orthorhombic Se1 Te3 Zn4 (space group Pmm2), point defect V_Te× (site 1 of 2), 32-atom cell, from the pure elements | r²SCAN+D3(BJ)+SOC (remark: doubtful: it includes the strain energy of another functional's geometry) | defect formation enthalpy ΔH_f: 3.6 eV